First-principles data

Task: estimate the HSE03 result for Sr7Bi3O2 (No. 139).
Answer: V/N 30.5 Å3/atom

Task: estimate the WC result for Hf4B2GeZn (No. 187).
Answer: calculated E_g 0.00 eV

Task: estimate the AM05 result for Ag2Sn5 (C2/m).
Answer: calculated E_g 0.00 eV

Task: estimate the PBEsol result for Hf2Mn3Fe (R-3m) (+2.25% biaxial strain in the (10-10) plane).
Answer: magnetic moment 0.53 μB per atom

Task: estimate the PBEsol result for RbInHf2O6 (No. 123).
Answer: shear modulus (VRH average) 77.20 GPa, aggregate Young's modulus Y (VRH) 196.9 GPa, elastic constant C11 275.9 GPa, elastic constant C12 94.30 GPa and elastic constant C13 48.32 GPa

Q: What does rVV10 give for LuOI (lutetium oxyiodide) (No. 129)?
A: The bulk modulus B_0 is 41 GPa.

Task: estimate the r²SCAN result for Au4SnGeSb2 (No. 74) (ordering with Imma symmetry, 62% of pairs unlike).
Answer: density 11.45 g cm⁻³, avg. NN distance r_NN 2.763 Å, a-axis length 8.137 Å, unit-cell parameter b 11.23 Å and lattice parameter c 7.764 Å

Q: What does vdW-DF3-opt2 give for Ba3Mg2Cu2Bi4 (No. 164)?
A: The bulk modulus B_0 is 39 GPa.

Task: estimate the r²SCAN result for HfTiAg (No. 107).
Answer: ΔE_f -0.07 eV/atom

Q: What does r²SCAN give for Hf3TaC2N2 (No. 166)?
A: The density is 13.71 g cm⁻³, the avg. NN distance r_NN is 2.250 Å, the a-axis length is 3.206 Å, the lattice parameter c is 31.36 Å and the ⟨d⟩ from the Hf site to its 6 NNs is 2.270 Å.

Task: estimate the WC result for a sheet of PbI2 (+0.5% biaxial strain in its plane).
Answer: conduction-band effective mass 0.25 m₀

Q: What does optB88-vdW give for Sr3Y4O9 (No. 146) (remark: doubtful)?
A: The m_h* (harmonic average over directions) is 1.849 m₀.